compound, system, method, remark, result
clean Ru(0001) surface versus an a-HfO2 surface with 6.7 OH groups per nm², "initial uptake of HfCl4 after the inhibitor 3-hexyne (100 Pa; a layer with a one-molecule gap in each cell wherever it stays), precursor at 10 Pa", transition-state theory on rev-vdW-DF2//r²SCAN+rVV10 (no better than guessing on published processes), "this method missed its lab check on sticking probabilities; first steps on ideal surfaces, not a film's selectivity; one patch of a glass that a learned potential made; the limits are for a further step that takes 1 s or no time; this approach missed its lab check on selectivity; uptake on HfO2 may be too high; uptake on Ru(0001) is rough", "lower limit of log10 of the uptake-rate ratio Ru(0001)/HfO2 at 150 °C -6.3; lower limit of log10 of the uptake-rate ratio Ru(0001)/HfO2 at 250 °C -8.3; lower limit of log10 of the uptake-rate ratio Ru(0001)/HfO2 at 350 °C -9.7; maximum log10 ratio of uptake rates, Ru(0001) over HfO2, at 150 °C (upper bound) -5.2; maximum log10 ratio of uptake rates, Ru(0001) over HfO2, at 250 °C (upper bound) -4.9; maximum log10 ratio of uptake rates, Ru(0001) over HfO2, at 350 °C (upper bound) -4.7"
electron-impact ion-pair formation from gas-phase Ba(OH) giving Ba⁺ + OH⁻, -, CCSD(T)//ωB97X-D3(BJ), not checked against measurements, thermodynamic threshold (T = 0 K) 7.85 eV